Computed values

Crystal & Space group & Case & Functional & Remark & Result \\
\hline
corundum (aluminum(III) oxide) & - & Mg replacing Al paired with the Cu interstitial (Mg_{Al}–Cu_{i}), charge +1, spin 1/2, about C1 symmetry, nucleus: O with 3 Al at 1.86 to 2.04 Å, 1 Cu at 1.95 Å and 1 Mg at 2.08 Å, 1.95 Å from the atom with the most spin & PBEsol on HSE06 geometries & - & ¹⁷O isotropic hyperfine coupling constant -27.1 MHz; ¹⁷O dipolar hyperfine coupling T (A∥ = a_iso + 2T) -16.8 MHz; CQ(¹⁷O) -2.28 MHz; local spin population from Voronoi analysis 0.095 electrons \\
amorphous indium zinc oxide with an atomic In:Zn ratio of 1:2 & - & O atom (bonded to 2 In and 3 Zn; to 1 In and 3 Zn without the defect; 3.62 Å from the defect) at an O vacancy holding two H (charge +2; as one H on metal and a hydroxyl; the missing O was bonded to 2 In and 2 Zn; nearest metals Zn at 1.9 Å, In at 2.4 Å, Zn at 2.7 Å, In at 2.7 Å and Zn at 3.1 Å) & r²SCAN & such values missed their lab check; a learned potential made the glass & ¹⁷O quadrupole coupling C_Q (eQV_zz/h) 3.45 MHz; ηQ 0.61 \\
reaction Mo(CH2CHCH2)Cp(CO)2* → Mo(CH2CHCH2)(CO)2* + (Cp)* on Mo(321) precovered with 10.8 O per nm² & - & surface cell area 1.67 nm² & harmonic transition-state theory on rev-vdW-DF2 & this method missed its lab check on clean surfaces' barriers; the barrier may be far too high, as the path may not begin at the reactant's lowest pose; the layer rearranges into a higher form than its reference, and a lower one may exist; the path may rise further; any barrier to entering the layer is left out; only an estimate, as no saddle converged; may be too fast, as any rise to the separated fragments isn't counted & log10 of the reactive sticking coefficient at 300 °C, neglecting site blocking by the layer -10.6 \\
cubic yttrium sesquioxide & Ia-3 & Cu replacing Y (Cu_{Y}), charge +2, spin 1, on the Y site with 6 O at a mean 2.28 Å, about C1 symmetry, nucleus: O with 1 Cu at 1.89 Å and 3 Y at 2.35 to 2.77 Å, 3.0 Å from the atom with the most spin & r2SCAN on HSE06 geometries & a lower, rearranged state exists & CQ(¹⁷O) -7.65 MHz; local spin population from Voronoi analysis 0.055 electrons \\
Si dangling bond (backed by three C) with As in place of the Si near the interface of nitrided SiO2 on the polar faces of 4H-SiC & - & 0.7 Å from interface 1 into the 4H-SiC, Si-face (0001) 4H-SiC in contact with nitrided SiO2 & HSE06 & one site in one model; shallow levels aren't counted & stable charge state at the VBM of 4H-SiC 1 e; stable charge state for EF at the 4H-SiC conduction band minimum 0.00 e \\
monoclinic zirconium(IV) oxide & P21/c & Hf replacing Zr paired with Si replacing Zr (Hf_{Zr}–Si_{Zr}), charge -1, spin 1/2, about C1 symmetry, nucleus: Zr with 7 O at 2.03 to 2.31 Å, 2.93 Å from the atom with the most spin & HSE06 & the isotropic part is numerically unsure by about 3 MHz; the isotropic part lacks core polarization & ⁹¹Zr isotropic hyperfine coupling constant -5.34 MHz \\
quartz-type germanium(IV) oxide & - & Al replacing Ge paired with Al replacing Ge (Al_{Ge}–Al_{Ge}), charge -1, spin 1/2, about C1 symmetry, nucleus: O with 2 Al at 1.83 to 1.84 Å, with the most spin & r2SCAN on HSE06 geometries & in a test radical the isotropic part was over 25% off the all-electron value & ¹⁷O isotropic hyperfine coupling constant -94.6 MHz; ¹⁷O dipolar hyperfine coupling T (A∥ = a_iso + 2T) -122 MHz \\
α-cristobalite SiO2(101) with 4.9 single silanols per nm² & - & band of the umbrella of CH3 bonded to Si (2 modes per cell) at the reacting site after the step O-H* + SiMe3(OEt) → O-SiMe2(OEt)* + CH4, 1.6 nm² cell & rev-vdW-DF2 & not checked against measurements; the product may have lower forms & per-cell infrared absorption intensity for light polarized normal to the surface 34 km/mol \\
amorphous oxide with a metal composition of In:Ga:Zn = 2:1:3 & - & O atom (neighbours Zn at 1.87 Å (which has 3 O), In at 2.17 Å (6 O), In at 2.20 Å (5 O), In at 2.25 Å (5 O); 2.56 Å from the defect) at an O vacancy (charge +2; the missing O was bonded to 2 In, 1 Ga and 1 Zn; nearest metals In at 2.4 Å, In at 2.5 Å, Zn at 2.6 Å, Ga at 2.8 Å and Zn at 2.9 Å) & r2SCAN with half a core hole & such values missed their lab check; a learned potential made the glass & defect-induced shift of the same atom's O K-edge onset 0.16 eV; O K-edge NEXAFS centroid shift referenced to the same atom without the defect -0.35 eV \\
interstitially incorporated Ni in H-containing amorphous SiBCN (8% H) & - & lowest-energy site per supercell, averaged over supercells & r²SCAN & not checked against measurements; the glass is a bond-switching model; the guest binds to a flaw of the glass in some cells; charge or spin leaves the guest in some cells; an electronic state is unsure & (2+/1+) double donor level above the valence band 0.85 eV \\
sphalerite-structure GaN:(Li,Si) with 8.33 at.% Li and 16.7 at.% Si relative to all cations & - & zero pressure, one Ga36Si8Li4N48 SQS & r2SCAN+rVV10 & - & average AIM (Bader) charge of Ga 1.65 e; average AIM (Bader) charge of Li 0.87 e; average AIM (Bader) charge of Si 3.14 e; average AIM (Bader) charge of N -1.83 e \\
zirconium(III) nitride & Fm-3m & constant hydrostatic P = 8 GPa, tension ∥ [111], other σij relaxed, σ and ε referenced to the state under P alone & r²SCAN & - & true stress at 15% tensile strain 50.9 GPa; true stress at 17.5% tensile strain 58.9 GPa; true stress at 20% tensile strain 66.3 GPa \\
wurtzite GaN with 33.3% Lu on the cation sublattice & - & (0001) film, biaxial strain ε = -1%, one quasi-random cation arrangement in a Ga32Lu16N48 cell & HSE06 on r2SCAN+rVV10 geometries & this method missed its lab check & theoretical band-gap energy (counting any defect levels) 3.36 eV \\
amorphous indium zinc oxide with an atomic In:Zn ratio of 1:5 & - & 12 In atoms, quenched, defect-free, sample ID 6 & LAK on r2SCAN geometries & such values missed their lab check, which had only other elements; a learned potential made the glass & mean abs(C_Q) of In-115 over all sites 193 MHz; mean absolute ¹¹⁵In quadrupolar coupling constant C_Q over the 5 sites coordinated by 5 O atoms 184 MHz; mean absolute ¹¹⁵In quadrupolar coupling constant C_Q over the 6 sites coordinated by 6 O atoms 192 MHz \\
iridium monosilicide & Pnma & isostructural with MnP, axes chosen so that b < a < c, pulled parallel to [001], only the axial stress nonzero & RPBE & - & true stress at 15% tensile strain 22.5 GPa; true stress at 16.2% tensile strain 23.3 GPa; true stress at 17.5% tensile strain 23.2 GPa; true stress at 20% tensile strain 22.3 GPa \\
substitutional carbon pair on neighboring Se sites in opposite sublayers of substrate-free monolayer WSe2 (2H phase) & - & - & rev-vdW-DF2 & a lower bound, as the guest's own compounds aren't counted; not checked against measurements & formation energy in the neutral charge state in the W-rich limit, with C referenced to graphite 4.24 eV; formation energy in the neutral charge state in the Se-rich limit, with C referenced to graphite 5.72 eV \\
β-gallium sesquioxide & - & Zr replacing Ga paired with the H interstitial (Zr_{Ga}–H_{i}), minimum-energy configuration at every charge state & r²SCAN & the pair may not be bound; not checked against measurements & trace of the relaxation volume tensor for q = +2, EF at the VBM 11.5 Å3; relaxation volume in charge state +2 with the Fermi level at the conduction band minimum 25.9 Å3; slope of defect formation energy vs. (001) biaxial tensile strain, charge state +2, Fermi level at VBM -174 meV/%; first derivative of the defect formation energy with respect to tensile strain, [100] uniaxial stress, q = +2, Fermi level pinned at the top of the valence band -31 meV/% \\
bare GaP(110) & - & etch step CH2F2(g) → CH2F (on 1 P) + F (on 1 Ga) (CH2F2 breaking its C-F bond), 1.25 nm² cell & transition-state theory on rev-vdW-DF2//r2SCAN+rVV10 & not checked against measurements & base-10 logarithm of the forward rate per unoccupied site in s⁻¹, from the gas at 1 Torr, 25 °C -8.2; base-10 logarithm of the forward rate per unoccupied site in s⁻¹, from the gas at 1 Torr, 250 °C -4.0; base-10 logarithm of the forward rate per unoccupied site in s⁻¹, from the gas at 1 Torr, 600 °C -1.6; log10 of the surface reaction rate constant in s⁻¹ at 25 °C, from the adsorbed state -1.9; log10 of the surface reaction rate constant in s⁻¹ at 250 °C, from the adsorbed state 4.0; log10 of the surface reaction rate constant in s⁻¹ at 600 °C, from the adsorbed state 7.1 \\
the gas-phase ligand exchange SiHCl3 + In(CH3)3 → SiCl3CH3 + InH(CH3)2 & - & - & PW6B95-D3(BJ)//ωB97X-D3(BJ) & not checked against measurements & H(products) − H(reactants) at 298 K -41.9 kJ/mol \\
bulk diffusion of Ta in Ru & - & - & RPBE & the same calculation in r2SCAN missed its lab check & energy of substitutional Ta relative to the lowest-energy Ta configuration there 0.00 eV; excess energy of the Ta_Ru–V_Ru defect complex over the most favorable Ta state there 2.57 eV \\
ordinary Ge–Ge bond carrying an added H atom near the GeO2/Ge(001) interface, with the GeO2 nitrided & - & 1.1 Å deep in Ge, measured from interface 2 & r²SCAN & one site in one model; the passivant doesn't stay bonded at the defect; the defect moves or rebonds away from this site; its depth differs with its charge; not checked against measurements & Eb (relative to H_i at 7.2 Å depth in Ge, EF = EC of Ge, positive if bound) 1.21 eV \\
the reaction RuO(OH)* + H* → RuO* + H2O* on Al/Ru-terminated RuAl(110) & - & - & harmonic transition-state theory on RPBE//rev-vdW-DF2 & the saddle is only one stage's, and another may be higher; DFT didn't follow the whole path & lg(kf/s⁻¹) at 200 °C, site-normalised, unit coverages -3.3; lg(kf/s⁻¹) at 300 °C, site-normalised, unit coverages -0.3; lg(kf/s⁻¹) at 400 °C, site-normalised, unit coverages 1.9; log10 of the reverse rate constant in s⁻¹ at 300 °C, per site at unit coverages 3.7 \\
ordered Mg0.5Zn0.5Se & P-4m2 & Cd replacing Mg (Cd_{Mg}), ordered phase of the alloy & r2SCAN+rVV10 & - & Bader charge on Cd for defect charge state q = 0 0.80 e \\
indium gallium zinc oxide & P2/m & gallium-site technetium, Ga and Zn ordered in rows, charge +1, spin 3/2, about Cs symmetry, nucleus: Ga with 4 O at 1.88 to 1.91 Å, 3.2 Å from the atom with the most spin & HSE06 & the isotropic part lacks core polarization & isotropic hf interaction constant a of ⁶⁹Ga 31.7 MHz; b(⁶⁹Ga) (axial hf term, A∥ = a + 2b) 1.48 MHz \\